First-principles data

crystal	symmetry	method	distance to the next valence band [eV]
monoclinic K₂TlInBr₄	P2/m, No. 10	r²SCAN+rVV10	0.62
cubic Fr₂HoAgBr₆	Fm3̄m, No. 225	r²SCAN+rVV10	0.00
triclinic C₇H₁₄N₂O₄	P1̄, No. 2	r²SCAN+rVV10	0.00
orthorhombic Li₇Ca₂CuN₄	Imm2, No. 44	r²SCAN	0.06
orthorhombic YAgF₄	Pnma, No. 62	r²SCAN	0.00
trigonal RbAgThCl₆	P3̄1c, No. 163	r²SCAN+rVV10	0.00
triclinic Cu₄P₃Se₄	P1̄, No. 2	r²SCAN	0.19
Rb2CdCl4	I4/mmm	r²SCAN+rVV10	0.04